Computed values

α-quartz germanium oxide in P3₁21, B incorporated on the Ge sublattice, charge +1, spin 1, about C1 symmetry, nucleus: Ge with 4 O at 1.73 to 1.81 Å, 3.35 Å from the atom with the most spin by HSE06 hybrid DFT (remark: a lower, rearranged state exists) → ⁷³Ge quadrupolar coupling constant -37.1 MHz, electric field gradient asymmetry parameter 0.52, spin density integrated over the atom's Voronoi cell -0.005 electrons, s contribution to the site's PAW-sphere spin magnetisation -0.003 electrons, spin-up minus spin-down p occupation in the atom's PAW sphere -0.007 electrons, Nd↑ − Nd↓ in the atom's PAW sphere 0.003 electrons
alpha-aluminium oxide, Ge incorporated on the Al sublattice, charge 0, spin 1/2, about C3 symmetry, nucleus: Ge with 6 O at 1.97 to 2.12 Å, part of the defect and with the most spin by DD-PBE0 on HSE06 geometries (remark: this charge is never the stable one) → ⁷³Ge quadrupolar coupling constant -13.5 MHz, spin density integrated over the atom's Voronoi cell 0.395 electrons